{"formula": "hcp cadmium metal", "sg": "P63/mmc, hexagonal", "case": "(10-10) surface plane, slab thickness = 7.6 Å", "xc": "WC", "remark": "doubtful", "electronic DOS in a window of about ±0.2 eV centered on the Fermi energy [states/eV per atom]": 0.411}
{"formula": "RuAl (ruthenium monoaluminide)", "case": "(110) film, thickness t ≈ 11 Å", "xc": "DFT (PBE)", "electronic DOS in a window of about ±0.2 eV centered on the Fermi energy [states/eV per atom]": 0.997}